1. hexagonal Ca5Ir3O12 (P-62m), for T = 300 K: r²SCAN cubic force at classical thermal amplitudes (% of harmonic) 16, four-phonon scattering as a percentage of all scattering of heat-carrying phonons 8, percentage contribution of tunneling to thermal conductivity 3
2. orthorhombic SrAu3In3 (Pmmn): r²SCAN u_rms(Sr) along a at 298 K 0.115 Å, rms vibrational amplitude of Sr in the b direction at 298 K 0.122 Å, u_rms of Sr along c at 298 K 0.124 Å, u_rms(Au) along a at 298 K 0.116 Å, rms vibrational amplitude of Au in the b direction at 298 K 0.133 Å, u_rms of Au along c at 298 K 0.121 Å
3. CuAlCr4Se8 (F-43m), at 300 K: r²SCAN median mean free path of heat carriers 140 nm, v_median of heat-carrying phonons 2.5 km s⁻¹, median relaxation time τ of the heat carriers 38 ps
4. chalcopyrite AgGaS2 (I-42d), at 300 K: r²SCAN median mean free path of heat carriers 13 nm, v_median of heat-carrying phonons 1.6 km s⁻¹, median relaxation time τ of the heat carriers 7.5 ps